## Sn₂NiF₆ in P-3, sheet, 2 layers thick
hybrid DFT (HSE06) results
electron affinity: 2.83 eV

## MgRuCoSi(110) surface in F-43m, 12.3 Å thick film
DFT (LDA) results
workfunction: 4.51 eV

## Fe₂ZnAl in I4/mmm, mercury atom occupying a zinc lattice site, on 1 of 9 sublattice sites
PET-OMat-S (machine-learned potential) results
ΔE_sub: 1.35 eV

## CoIn₂(100) surface in Fddd, 6.4 Å thick film
DFT (r2SCAN) results
average nearest-neighbor distance: 2.610 angstrom
film thickness (nucleus to nucleus): 5.566 angstrom
minimum interatomic distance: 2.466 angstrom

## Ga₃AlPSb₃ in Pmm2, zinc atom occupying an aluminum lattice site, on 1 of 4 sublattice sites
hybrid DFT (HSE06) results
calculated widest gap in the density of states around E_F: 0.627 eV
calculated energy gap between occupied and unoccupied states: 0.000 eV

## Hf₂NbSnS₈ in P2/m, arsenic atom occupying a sulfur lattice site (next to 1 Hf and 2 Sn), on 1 of 16 sublattice sites
mBEEF results
D(E) averaged from about 0.4 eV below to about 0.4 eV above E_F: 0.196 states/eV per atom

## LiZnPO4 in I-4, (100) surface, 7.1 Å film
hybrid DFT (HSE06) results
electron affinity: 3.16 eV

## Pd₂GeO₆ in C2/m, sheet, 2 layers thick
r2SCAN+D3(BJ) results
cleaving energy: 0.42 J/m^2